Computed values

LC-ωPBE-D3(BJ)/SMD//B3LYP-D4 gives NH3-promoted Si–N hydrolysis of the silicon nitride model cluster Si(NHSiH3)(NH2)2-NHSiH3 in water (3 additional explicit H₂O, etchant at 1 mol L⁻¹, associative reaction path) (remark: this method missed its lab check; in ωB97M-V/SMD it lies below a neighboring minimum, so is no barrier from that side) a ΔG(TS2, 2 H transfers) vs. separated reactants at 25 °C of 54.4 kJ mol⁻¹ and a G(TS4) − G(separated reactants) for Si-N cleavage at 25 °C of 31.0 kJ mol⁻¹.

DLPNO-CCSD(T)/CBS//B3LYP-D4 plus ωB97M-V/SMD solvation predicts that Si-O bond breaking by F⁻ in the water-solvated Si(CH3)F2-OSiH3 cluster model of a low-dielectric-constant organosilicate (3 additional explicit H₂O, etchant at 1 mol L⁻¹, associative reaction path) (remark: this method missed its lab check; no saddle was found, so a constrained structure stands in for it) has a ΔG(isolated reactants → transition state 2) for cleavage of the Si–O bond at 25 °C of 76.8 kJ mol⁻¹.

LC-ωPBE-D3(BJ)/SMD//B3LYP-D4 gives the aqueous wet-etch step in which two HF together break the Zr-O bond of the ZrO2 model Zr(OH)3-OZr(OH)3 (via initial addition of the incoming ligand to the metal, 1 M etchant as a preformed complex, 3 added explicit waters) (remark: this method missed its lab check; the vibrations don't confirm a saddle; includes the metal's uptake of water; the metal may hold too few waters; forms with a further bridge, which can be much lower, were left out) a ΔG(separated reactants → TS2) at 25 °C (H transfer) of -109.4 kJ mol⁻¹.

DLPNO-CCSD(T)/CBS//B3LYP-D4 plus ωB97M-V/SMD solvation gives the reaction Si(OH)3-SiH2PH2 + OH⁻ in water that cleaves the Si-Si bond (cluster model of P-doped silicon) (3 additional explicit H₂O, etchant at 1 mol L⁻¹, associative reaction path) (remark: this method missed its lab check; in ωB97M-V/SMD it lies below a neighboring minimum, so is no barrier from that side) a relative Gibbs energy of TS2 (Si-Si cleavage, 25 °C, separated reactants = 0) of 16.3 kJ mol⁻¹.

LC-ωPBE-D3(BJ)/SMD//B3LYP-D4 gives the aqueous cleavage of the Si-Ge bond of SiH-Ge at a corner of a ten-atom cage cut from silicon and capped with H, as on a (111) face, with Si elsewhere (a cluster model of SiGe) by HF (3 additional explicit H₂O, etchant at 1 mol L⁻¹, associative reaction path) (remark: this method missed its lab check; no saddle was found, so a constrained structure stands in for it) a ΔG(isolated reactants → transition state 2) for cleavage of the Si–Ge bond at 25 °C of 137.8 kJ mol⁻¹.

r2SCAN-D4/SMD//B3LYP-D4 predicts that the oxalic-acid wet-etch step cleaving the W-O bond of WO2(OH)-OWO2OH, a cluster representing WO3, in water (microsolvated by 3 extra waters, 1 mol/L etchant, metal binds the entering ligand first) (remark: this method missed its lab check; no saddle was found, so a constrained structure stands in for it; includes the metal's uptake of water; the metal may hold too few waters; forms with a further bridge, which can be much lower, were left out) has a ΔG of TS2 vs. separated reactants (W–O formation, 25 °C) of -15.0 kJ mol⁻¹.

ωB97M-V/SMD//B3LYP-D4 predicts that the aqueous reaction in which HCl breaks the Sn-O bond of the Sn(CH3)2(OH)-OSn(OH)2CH3 cluster (a model for a tin-oxo metal oxide resist) (via initial addition of the incoming ligand to the metal, 1 M etchant as a preformed complex, 3 added explicit waters) (remark: this method missed its lab check; no saddle was found, so a constrained structure stands in for it; includes the metal's uptake of water; the metal may hold too few waters; forms with a further bridge, which can be much lower, were left out) has a ΔG(isolated reactants → transition state 2) for cleavage of the Sn–O bond at 25 °C of -35.1 kJ mol⁻¹.

ωB97M-V/SMD//B3LYP-D4 predicts that the aqueous cleavage of the Si-Cl bond of SiH(SiH3)2-Cl (a cluster model of silicon after a halogen's etch) by HF2⁻ (3 further explicit waters, etchant at 1 mol/L, associative path) (remark: this method missed its lab check; no saddle was found, so a constrained structure stands in for it) has a ΔG(isolated reactants → transition state 2) for cleavage of the Si–Cl bond at 25 °C of -8.6 kJ mol⁻¹.

LC-ωPBE-D3(BJ)/SMD//B3LYP-D4 gives the Si-N cleavage reaction in silicon nitride wet etching by aqueous H2F3⁻ (model cluster Si(NH2)F2-N(SiH3)2) (3 additional explicit H₂O, etchant at 1 mol L⁻¹, associative reaction path) (remark: this method missed its lab check; in ωB97M-V/SMD it lies below a neighboring minimum, so is no barrier from that side) a ΔG(TS2, 2 H transfers) vs. separated reactants at 25 °C of -1.5 kJ mol⁻¹.

ωB97M-V/SMD//B3LYP-D4 predicts that the aqueous-phase silicon–carbon bond oxidation of Si(OSiH3)(OH)2-CH3 (a model cluster for a low-dielectric-constant organosilicate) with H2SO5 as the oxidant (stepwise oxidation mechanism, with 3 additional explicit waters, etchant as a preformed complex at 1 M) (remark: this method missed its lab check; probably too high, as this functional overestimates saddles with a long O-O bond) has a Gibbs energy of the second transition state relative to the separated reactants (C-O forms, Si-C breaks, O-O breaks and 2 H transfers, 25 °C) of 156.9 kJ/mol.

PBE0-D3(BJ)/SMD//B3LYP-D4 gives acid hydrolysis of the Si–N bond in the silicon nitride cluster model Si(NHSiH3)2F-NHSiH3 by H3O⁺ in aqueous solution (3 additional explicit H₂O, etchant at 1 mol L⁻¹, associative reaction path) (remark: this method missed its lab check; in ωB97M-V/SMD it lies below a neighboring minimum, so is no barrier from that side) a ΔG(separated reactants → TS2) at 25 °C (H transfer) of 31.7 kJ mol⁻¹ and a Gibbs energy ΔG of transition state 3 (hydrogen transfer step) with respect to infinitely separated reactants at 25 °C of 26.3 kJ mol⁻¹.

LC-ωPBE-D3(BJ)/SMD//B3LYP-D4 gives Sn-N scission by HCl at an oxidized Sn nitride surface (aqueous, cluster model SnF3-NHSn(OH)3) (via initial addition of the incoming ligand to the metal, 1 M etchant as a preformed complex, 3 added explicit waters) (remark: this method missed its lab check; no saddle was found, so a constrained structure stands in for it; includes the metal's uptake of water; the metal may hold too few waters; forms with a further bridge, which can be much lower, were left out) a ΔG(isolated reactants → transition state 2) for cleavage of the Sn–N bond at 25 °C of -110.3 kJ mol⁻¹.

PBE0-D3(BJ)/SMD//B3LYP-D4 predicts that the aqueous cleavage of the Si-O bond of Si(OH)3-OCH3 (a cluster model of deposited SiO2) by water (helped by H3PO4) (3 additional explicit H₂O, etchant at 1 mol L⁻¹, associative reaction path) (remark: this method missed its lab check; in ωB97M-V/SMD it lies below a neighboring minimum, so is no barrier from that side) has a ΔG‡ of the second TS (Si–O scission with H transfer, 25 °C) measured from the separated reactants of 61.0 kJ mol⁻¹.

r2SCAN-D4/SMD//B3LYP-D4 predicts that H3PO4 attack on a Si(OH)3-OSiH3 cluster representing SiO2 with Si–O bond rupture in aqueous medium (no additional explicit waters, 1 M etchant, associative pathway) (remark: this method missed its lab check; in ωB97M-V/SMD it lies below a neighboring minimum, so is no barrier from that side) has a ΔG(isolated reactants → transition state 2) for cleavage of the Si–O bond at 25 °C of 58.3 kJ mol⁻¹.

ωB97M-V/C-PCM//B3LYP-D4 predicts that the aqueous cleavage of the Si-Ge bond of Si(OH)2-Ge on an edge of a ten-atom cage cut from silicon and capped with H, as on a (100) face, with Si elsewhere (a cluster model of SiGe) by OH⁻ (3 further explicit waters, etchant at 1 mol/L, associative path) (remark: this method missed its lab check; in ωB97M-V/SMD it lies below a neighboring minimum, so is no barrier from that side) has a ΔG(isolated reactants → transition state 2) for cleavage of the Si–Ge bond at 25 °C of -19.1 kJ mol⁻¹.

LC-ωPBE-D3(BJ)/SMD//B3LYP-D4 gives the aqueous oxidation of the In-P bond of InCl2(H2O)-PH2 (a cluster model of InP) by H2O2 (3 further explicit waters, etchant at 1 mol/L, multistep oxidation) (remark: this method missed its lab check; includes the metal's uptake of water; the metal may hold too few waters) a G(TS2) − G(separated reactants) for the In–O bond-forming and H-transfer step at 25 °C of 59.1 kJ mol⁻¹.

LC-ωPBE-D3(BJ)/SMD//B3LYP-D4 gives the aqueous cleavage of the Si-O bond of SiH(GeH3)2-OH (a cluster model of SiGe) by water (helped by H3PO4) (3 further explicit waters, etchant at 1 mol/L, associative path) (remark: this method missed its lab check; in ωB97M-V/SMD it lies below a neighboring minimum, so is no barrier from that side) a ΔG‡ of the second TS (Si–O scission with H transfer, 25 °C) measured from the separated reactants of 55.9 kJ mol⁻¹.

ωB97M-V/SMD//B3LYP-D4 gives the aqueous cleavage of the Si-Si bond of SiH3-SiH3 (a cluster model of silicon) by F⁻ (no further explicit waters, etchant at 1 mol/L, associative path) (remark: this method missed its lab check; no saddle was found, so a constrained structure stands in for it; in ωB97M-V/SMD it lies below a neighboring minimum, so is no barrier from that side; with so few waters the separated reactants lie too high, so the etchant seems too reactive) a relative Gibbs energy of TS2 (Si-Si cleavage, 25 °C, separated reactants = 0) of 5.5 kJ mol⁻¹.

LC-ωPBE-D3(BJ)/SMD//B3LYP-D4 predicts that aqueous HF + H3O⁺ attack breaking the Si-O bond of Si(CH2OH)(OH)2-OSiH3 (cluster model of a low-k dielectric film or a silane monolayer) (associative mechanism, 3 additional explicit waters, preformed etchant complex at 1 mol/L) (remark: this method missed its lab check; in ωB97M-V/SMD it lies below a neighboring minimum, so is no barrier from that side) has a ΔG(separated reactants → TS2) at 25 °C (H transfer) of 42.2 kJ mol⁻¹ and a TS3 free energy vs. free reactants (Si-O bond rupture, 25 °C) of 32.1 kJ mol⁻¹.

PBE0-D3(BJ)/SMD//B3LYP-D4 gives Si–O bond cleavage in Si(OSiH3)3-OH (a cluster model of SiO2) by H3PO4 together with H3O⁺ in aqueous solution (associative mechanism, 3 additional explicit waters, preformed etchant complex at 1 mol/L) (remark: this method missed its lab check; in ωB97M-V/SMD it lies below a neighboring minimum, so is no barrier from that side) a ΔG(isolated reactants → transition state 2) for cleavage of the Si–O bond at 25 °C of 60.1 kJ mol⁻¹.

ωB97M-V/SMD//B3LYP-D4 gives the Si-N cleavage reaction in silicon nitride wet etching by aqueous HF2⁻ (model cluster SiF3-NHSiF3) (3 additional explicit H₂O, etchant at 1 mol L⁻¹, associative reaction path) (remark: this method missed its lab check; in ωB97M-V/SMD it lies below a neighboring minimum, so is no barrier from that side) a ΔG(TS2, 2 H transfers) vs. separated reactants at 25 °C of -21.3 kJ mol⁻¹.

r2SCAN-D4/SMD//B3LYP-D4 predicts that the silicon nitride wet-etch step in which aqueous HF with HCl breaks the Si-N bond of the model cluster Si(OH)F2-NHSiH3 (associative mechanism, 3 additional explicit waters, preformed etchant complex at 1 mol/L) (remark: this method missed its lab check; no saddle was found, so a constrained structure stands in for it) has a ΔG(isolated reactants → transition state 2) for cleavage of the Si–N bond at 25 °C of -8.0 kJ mol⁻¹.

LC-ωPBE-D3(BJ)/SMD//B3LYP-D4 predicts that the oxalic-acid wet-etch step cleaving the Ge-O bond of Ge(OH)3-OGe(OH)3, a cluster representing GeO2, in water (3 additional explicit H₂O, etchant at 1 mol L⁻¹, associative reaction path) (remark: this method missed its lab check; in ωB97M-V/SMD it lies below a neighboring minimum, so is no barrier from that side) has a ΔG(separated reactants → TS2) at 25 °C (H transfer) of 32.5 kJ mol⁻¹.

ωB97M-V/C-PCM//B3LYP-D4 predicts that the aqueous cleavage of the Si-Ge bond of SiH-Ge at a corner of a ten-atom cage cut from silicon and capped with H, as on a (111) face, with Si elsewhere (a cluster model of SiGe) by F⁻ (3 further explicit waters, etchant at 1 mol/L, associative path) (remark: this method missed its lab check; no saddle was found, so a constrained structure stands in for it) has a ΔG(isolated reactants → transition state 2) for cleavage of the Si–Ge bond at 25 °C of 75.2 kJ mol⁻¹ and a ΔG‡ for Si-O bond formation via TS3 measured from the separated reactants at 25 °C of 74.3 kJ mol⁻¹.

ωB97M-V/C-PCM//B3LYP-D4 gives the aqueous cleavage of the Si-O bond of Si(CH3)2-O in the ring Si(CH3)2O(SiH2O) (a cluster model of a low-k organosilicate) by H3PO4 (3 additional explicit H₂O, etchant at 1 mol L⁻¹, associative reaction path) (remark: this method missed its lab check; in ωB97M-V/SMD it lies below a neighboring minimum, so is no barrier from that side) a ΔG(TS2, 2 H transfers) vs. separated reactants at 25 °C of 47.8 kJ mol⁻¹.

ωB97M-V/C-PCM//B3LYP-D4 gives the aqueous cleavage of the Si-O bond of Si(OSiH3)2(NH2)-OSiH3 (a cluster model of silicon oxynitride) by H3PO4 (3 further explicit waters, etchant at 1 mol/L, associative path) (remark: this method missed its lab check; no saddle was found, so a constrained structure stands in for it) a ΔG‡ of the second TS (Si–O scission with H transfer, 25 °C) measured from the separated reactants of 32.2 kJ mol⁻¹.

ωB97M-V/SMD//B3LYP-D4 predicts that Si-H bond scission in Si(SiH3)F2-H by OH⁻ and N(CH3)4⁺ in aqueous solution (model of silicon) (associative mechanism, 3 additional explicit waters, preformed etchant complex at 1 mol/L) (remark: this method missed its lab check; no saddle was found, so a constrained structure stands in for it; in ωB97M-V/SMD it lies below a neighboring minimum, so is no barrier from that side) has a ΔG(isolated reactants → transition state 2) for cleavage of the Si–H bond at 25 °C of -0.2 kJ mol⁻¹.

ωB97M-V/SMD//B3LYP-D4 predicts that the Si-Si bond-breaking attack of HF2⁻(aq) on the SiH2(SiH3)-SiH3 cluster model of silicon (no additional explicit waters, 1 M etchant, associative pathway) (remark: this method missed its lab check; in ωB97M-V/SMD it lies below a neighboring minimum, so is no barrier from that side; with so few waters the separated reactants lie too high, so the etchant seems too reactive) has a relative Gibbs energy of TS2 (Si-Si cleavage, 25 °C, separated reactants = 0) of 72.6 kJ mol⁻¹ and a Gibbs energy ΔG of transition state 3 (hydrogen transfer step) with respect to infinitely separated reactants at 25 °C of 70.8 kJ mol⁻¹.

ωB97M-V/C-PCM//B3LYP-D4 predicts that water-induced Si–Si bond scission in the Si(SiH3)2(OH)-SiH3 cluster model of silicon in aqueous solution (associative mechanism, in pure water, 6 extra water molecules treated explicitly) (remark: this method missed its lab check) has a ΔG(separated reactants → TS2) at 25 °C (H transfer) of 102.9 kJ mol⁻¹.

PBE0-D3(BJ)/SMD//B3LYP-D4 gives H3PO4 attack on a Hf(OH)3-OHf(OH)3 cluster representing HfO2 with Hf–O bond rupture in aqueous medium (microsolvated by 4 extra waters, 1 mol/L etchant, metal binds the entering ligand first) (remark: this method missed its lab check; in ωB97M-V/SMD it lies below a neighboring minimum, so is no barrier from that side; includes the metal's uptake of water; the metal may hold too few waters; forms with a further bridge, which can be much lower, were left out) a ΔG(separated reactants → TS2) at 25 °C (H transfer) of -110.7 kJ mol⁻¹.

ωB97M-V/SMD//B3LYP-D4 predicts that the aqueous-phase reaction of HF plus HCl with the low-k SiCOH model cluster Si(OSiH3)(CH3)2–OSiH3 that breaks the Si–O bond (associative mechanism, 3 additional explicit waters, preformed etchant complex at 1 mol/L) (remark: this method missed its lab check; in ωB97M-V/SMD it lies below a neighboring minimum, so is no barrier from that side) has a ΔG(isolated reactants → transition state 2) for cleavage of the Si–O bond at 25 °C of 64.3 kJ mol⁻¹.

ωB97M-V/SMD//B3LYP-D4 predicts that the aqueous cleavage of the Si-O bond of Si(OSiH3)2(OH)-OH (a cluster model of SiO2) by HF (3 further explicit waters, etchant at 1 mol/L, associative path) (remark: this method missed its lab check) has a ΔG(TS2, 3 H transfers) vs. separated reactants at 25 °C of 50.6 kJ mol⁻¹ and a Gibbs energy of the third reaction intermediate (adduct) minus the summed Gibbs energies of the individual reactants at 25 °C of 22.0 kJ mol⁻¹.